Simulation summary

Ba2Ag3In6 in P-62m by GGA-PBEsol (remark: without LO-TO splitting) => highest Γ-point phonon frequency 158 1/cm
AlBiSe in P21/m by rVV10 (remark: without LO-TO splitting) => highest Γ-point phonon frequency 365 1/cm
MoW5Ta6 in Immm by GGA-PBEsol (remark: without LO-TO splitting) => highest Γ-point phonon frequency 224 1/cm
Rh3NbTi2 in P4/mmm by PET-MAD-S 1.6 (machine-learned potential) (remark: without LO-TO splitting) => highest Γ-point phonon frequency 256 1/cm
Ni5Co in P-6m2 by GGA-PBEsol (remark: without LO-TO splitting) => highest Γ-point phonon frequency 312 1/cm
GaInSe3 in Cmc21 by rVV10 (remark: without LO-TO splitting) => highest Γ-point phonon frequency 254 1/cm
AlRuSrO6 in P312 by MACE-MPA-0 (machine-learned potential) (remark: without LO-TO splitting) => highest Γ-point phonon frequency 661 1/cm
Y4AgZn in P4/mmm by GGA-PBEsol (remark: without LO-TO splitting) => highest Γ-point phonon frequency 145 1/cm
CoBaGe in P4/nmm by PET-OMat-S (machine-learned potential) (remark: without LO-TO splitting) => highest Γ-point phonon frequency 270 1/cm
AgMg3Sr4 in P4/mmm by PET-OMAD-S (machine-learned potential) (remark: without LO-TO splitting) => highest Γ-point phonon frequency 174 1/cm
Pd8Au3 in C2/m by EAM (force field) (remark: without LO-TO splitting) => highest Γ-point phonon frequency 184 1/cm
ZnAg6Ca2 in P-3m1 by GGA-PBEsol (remark: without LO-TO splitting) => highest Γ-point phonon frequency 208 1/cm